Calculated properties

Hf₀.₅Zr₀.₅O₂:Sr (Pca2₁, 6.25% cation-site substitution, 3.12% of O sites vacant for charge balance), zero stress, one Hf₁₅Zr₁₅Sr₂O₆₂ SQS supercell, coherent switching, oxygen moving across the cation planes, Pbcm pathway by DFT (PBEsol) (remark: the same calculation in r2SCAN+rVV10 missed its lab check; real films switch at far lower fields) → intrinsic E_c from the steepest slope of the path (forward) 17.2 MV/cm, intrinsic coercive field from the maximum slope of the switching path, backward 17.5 MV/cm